DFT results

BaCu2S2 (space group I4/mmm) | r²SCAN | net spin moment 0.00 μB/atom
hexagonal LaZn₂ (space group P6₃/mmc) | r²SCAN | net spin moment 0.00 μB/atom
Ru2ZrGe (space group Fm-3m), temperature: 300 | r²SCAN | κL,c(300 K) from DFT (r2SCAN) + phonon BTE 18.56 W/m-K
In2GeSiSe2 (space group R3m) | HSE06+D3 | volume per atom 25.6 Å³/atom